organosilica glass (SiCOH) with equimolar CH3 and Si (model composition Si22C22O33H66), reaction Si-CH3 + CH3OH → Si-OCH3 + CH4 of one molecule with one Si-CH3 bond, at one 1.85 Å bond picked for a low product, with the attacked Si bonded to 3 O and 1 C, and the leaving C to 3 H and 1 Si at angles of 111°, 111° and 112° to the bond
functional: r2SCAN on r2SCAN+rVV10 geometries
remark: not checked against measurements; the glass is a bond-switching model
pre-reaction complex (PRC) formation energy from the free gas molecule and the empty glass host: 0.30 eV